monoclinic ZrO2, La_Zr defect, charge +2, spin 3/2, about C1 symmetry, nucleus: Zr with 7 O at 2.03 to 2.33 Å, 9.43 Å from the atom with the most spin | HSE06 (remark: a lower, rearranged state exists; the isotropic part lacks core polarization) | b(⁹¹Zr) (axial hf coupling, A∥ = a + 2b) -1.41 MHz
ordered Hf0.5Zr0.5O2 (space group Pc), C_O-Sc_Hf pair, polar orthorhombic phase, Hf and Zr in alternate (001) planes, charge +2, spin 1/2, on the O site with 1 Hf and 2 Zr at a mean 2.11 Å, about C1 symmetry, nucleus: Zr with 6 O at 2.02 to 2.35 Å and 1 C at 2.22 Å, 2.22 Å from the atom with the most spin | DD-PBE0 on HSE06 geometries (remark: the isotropic part lacks core polarization) | b(⁹¹Zr) (axial hf coupling, A∥ = a + 2b) -11.1 MHz